DFT results

| crystal | symmetry | theory | ħω_p (intraband, unscreened) [eV] | lowest bare plasma energy over all polarisations [eV] | lowest plasmon energy [eV] | solar energy absorption of an opaque layer [%] | visible light transmittance of a 10 nm film [%] | bandwidth of hyperbolic dispersion [eV] |
|---|---|---|---|---|---|---|---|---|
| europium ruthenium rhodium germanide EuRuRhGe2 | #119 | DFT-r2SCAN | 3.53 | 3.12 | 14.29 | 49 | 29 | 0.00 |